crystal, system, functional, remark, result
non-crystalline Ga-Zn oxide of metal composition Ga:Zn = 1:1, "Zn atom (bonded to 4 O; 3.89 Å from the defect) at an O vacancy holding one H (charge -1; as H on metal; the missing O was bonded to 2 Ga and 1 Zn; nearest metals Ga at 1.2 Å, Ga at 1.8 Å, Zn at 2.1 Å, Ga at 3.4 Å and Ga at 3.7 Å)", r²SCAN, "not checked against measurements; a learned potential made the glass; metals trap two of the electrons; without the cell's charged background, about 0.2 eV higher per unit of positive charge; with the core hole its sign may differ", initial-state Zn 1s binding-energy shift (relative to its element's mean in the defect-free film) 0.40 eV; initial-state Zn 1s binding-energy shift (relative to the same atom without the defect) -0.09 eV
tetragonal rutile SnO2, "Ir atom occupying a Sn lattice site, charge +1, spin 1, about D2h symmetry, nucleus: O with 1 Ir at 1.94 Å and 2 Sn at 2.15 Å, 1.94 Å from the atom with the most spin, mean of 2 alike", r2SCAN on HSE06 geometries, in a test radical the isotropic part was over 25% off the all-electron value, isotropic ¹⁷O hyperfine coupling a -9.68 MHz; axial ¹⁷O hyperfine coupling b (A∥ = a + 2b) -8.56 MHz
amorphous In-Zn oxide (In:Zn = 2:1), "Zn atom (bonded to 4 O at 1.93 to 1.99 Å), defect-free, quenched sample 8", r2SCAN with semicore states, such values missed their lab check; a learned potential made the glass, quadrupole coupling C_Q of ⁶⁷Zn -16.2 MHz
HCl-assisted oxidation by H2O2 in water of the Ge-Si bond in a GeH2(OH)-SiH3 cluster representing SiGe, "3 further explicit waters, etchant at 1 mol/L, its parts already together, multistep oxidation", ωB97M-V/C-PCM//B3LYP-D4, "this method missed its lab check; in ωB97M-V/SMD it lies below a neighboring minimum, so is no barrier from that side", "Gibbs energy of the first transition state relative to the separated reactants (Si-O forms and H transfer, 25 °C) 49.7 kJ/mol"
ZnO (space group P63mc) doped with 1.2×10²¹ cm⁻³ Ge (2.78% of the Zn sublattice), "periodic array of neutral dopants, at the undoped r2SCAN lattice, site symmetry 3m, no spin-orbit coupling", LAK on r2SCAN geometries, "the same calculation in HSE06 missed its lab check; another form is close in energy, and other methods may prefer it; the Fermi level is uncertain", Fermi level above the valence band edge 2.928 eV; rise of the absorption edge 1.675 eV
"SiH3(NMe2) adsorbed on Si(111), with one OH on each top Si atom", "coverage 0.87 per nm², intact", r2SCAN+rVV10, an idealized termination, net Bader charge on the adsorbate 0.07 e; vacuum level shift on adsorption -0.26 eV
diffusion of the pair of substitutional Cl and a vacancy on Ru sites along the Σ5 (310)[001] symmetric tilt grain boundary in CsCl-type RuAl, -, GGA-PBEsol, not checked against measurements, segregation energy from the same defect in bulk RuAl (negative if bound) -2.50 eV
adsorbate-free CoSi2(111) cut to expose an intact Si-Co-Si sandwich layer, "C atom (bonded to 3 H and N; one of 8 alike) of intact adsorbed Ti(NMe2)4, coverage 0.91 per nm²", r2SCAN ΔSCF on r2SCAN+rVV10 geometries, not checked against measurements, "core-level C 1s binding-energy shift (relative to C bonded to 3 H and N in gaseous Ti(NMe2)4, a mean over 8 such atoms, after adding the adsorbate-free surface's work function) -0.16 eV; initial-state part of the C 1s shift (relative to C bonded to 3 H and N in gaseous Ti(NMe2)4, a mean over 8 such atoms, after adding the adsorbate-free surface's work function) 1.91 eV; final-state (screening) part of the C 1s shift (relative to C bonded to 3 H and N in gaseous Ti(NMe2)4, a mean over 8 such atoms, after adding the adsorbate-free surface's work function) -2.07 eV"